Calculated properties

H2 adsorbed on a full inhibitor layer of ethanol (bound by EtOH + OH* → C2H5O* + H2O; 3.4 per nm²) on amorphous WO3 with 4.1 OH/nm² (model of the native oxide on W) (simulation cell cross-section 1.46 nm²) was studied in transition-state theory on ωB97M-V//r2SCAN+rVV10 (remark: r2SCAN+rVV10 missed its lab check on layers' densities and losses; one patch of a glass that a learned potential made), where its Arrhenius Ea for molecular desorption at 250 °C equals 0.03 eV, its log10(k_des/s⁻¹) for molecular desorption at 150 °C equals 12.4, its log10(k_des/s⁻¹) for molecular desorption at 250 °C equals 12.4, its log10(k_des/s⁻¹) for molecular desorption at 350 °C equals 12.5 and its log10(k_des/s⁻¹) for molecular desorption at 450 °C equals 12.5.

The reaction Hf(NMe2)4 → HfC8H24N4(H)* (in which the surface's O-H bond parts, with what it took from the surface in brackets; Hf(NMe2)4 = tetrakis(dimethylamido)hafnium) at a full inhibitor layer of pinacolborane (bound by HBpin + H* → BC6H12O2* + H2; 3.3 per nm²) on a-HfO2 (6.7 OH/nm²) (simulation cell cross-section 1.19 nm²) was studied in r2SCAN+rVV10 (remark: not checked against measurements; a higher saddle may lie on the way; one patch of a glass that a learned potential made), where its transition-state level, with the zero of energy at the separated reactants equals 2.34 eV and its activation barrier relative to the adsorbed state equals 3.01 eV.

The reaction Ru(tmm)(CO)3 → Ru(tmm)(CO)2* + CO (Ru(tmm)(CO)3 = tricarbonyl(trimethylenemethane)ruthenium) on TiN(111), with a full layer of NH in the places of the next N (0.93 nm² cell) was studied in r2SCAN+rVV10, where its Ru–C separation at the saddle point for the bond that breaks equals 3.26 Å, its lower limit on the imaginary-mode wavenumber at the TS equals 60 cm⁻¹ and its ZPE contribution to the energy of the transition state measured from the separated reactants equals -0.08 eV.

Within r2SCAN+rVV10, a full inhibitor layer of (dimethylamino)trimethylsilane (bound by SiMe3(NMe2) → SiC5H14N* + ½ H2) on clean (10-10) facet of Ru (lateral cell area 0.92 nm², 2.2 molecules per square nanometre) is found to have a work function of 3.41 eV.

Within transition-state theory on optB88-vdW//r2SCAN+rVV10, the reaction Ru(acac)3 → Ru(acac)2* + acac* (Ru(acac)3 = tris(acetylacetonato)ruthenium) on bare Pt(111) (1.67 nm² cell, gas at 10 Pa) (remark: r2SCAN+rVV10 missed its lab check on sticking probabilities; a higher saddle may lie on the way; a structure isn't fully relaxed; its electronic state is in doubt; the saddle may be that of another motion) is found to have a log10(k_−1/s⁻¹) for the reverse step at 250 °C of 5.1.

The reaction [C4H9S]* + MoO2Cl2 → Cl* + [C4H9S]MoO2Cl at a full inhibitor layer of butanethiol (bound by BuSH → C4H9S* + ½ H2; 7.0 per nm²) on bare Rh(111) (0.99 nm² cell) was studied in r2SCAN+rVV10 (remark: not checked against measurements; a lower path may exist; an inhibitor lifts off the surface, over an unknown barrier; from a constrained structure, not a true saddle; includes a rearrangement of the surface; r2SCAN+rVV10's magnetism here may be an artefact), where its transition-state level, with the zero of energy at the separated reactants equals 4.38 eV and its activation barrier relative to the adsorbed state equals 4.91 eV.

Within r2SCAN+rVV10, the reaction C4H7O2* → C3H7* + CO2 at a full inhibitor layer of butanoic acid (bound by nPrCOOH → C4H7O2* + ½ H2; 6.1 per nm²) on clean (111) facet of Cu (simulation cell cross-section 1.48 nm²) is found to have a C-C separation in the transition state, bond broken in the reaction of 2.22 Å, a shorter of the two scissile oxygen–copper bond distances at the transition state of 2.60 Å, an oxygen–copper distance in the transition state for the longer of the two such bonds broken in the reaction of 2.72 Å and a lower limit on the imaginary-mode wavenumber at the TS of 260 cm⁻¹.

The reaction [C4H9S]* + Ru(tmm)(CO)3 → [C4H9S]Ru(tmm)(CO)2* + CO (Ru(tmm)(CO)3 = tricarbonyl(trimethylenemethane)ruthenium) at a full inhibitor layer of butanethiol (bound by BuSH + OH* → C4H9S* + H2O; 5.8 per nm²), less one molecule per cell, on hydroxyl-covered hexagonal La2O3(0001) (OH coverage 10.0 nm⁻²) (A = 1.20 nm², P = 10 Pa) was studied in transition-state theory on optB88-vdW//r2SCAN+rVV10 (remark: not checked against measurements; a higher saddle may lie on the way; a spectator ligand has slipped on or left its metal; an unconfirmed saddle; other bonds change too; the slab has a lower form; the surface has many forms, and lower ones may exist; with estimated vibrations), where its Ea(from adsorbed state, 250 °C) in the Arrhenius rate law equals 3.26 eV, its lg(k/s⁻¹) for the reaction starting from the adsorbed state, 250 °C equals -19.1, its log10(k_−1/s⁻¹) for the reverse step at 250 °C equals 5.3 and its log10 of the fraction of impinging molecules that react at 250 °C equals -29.5.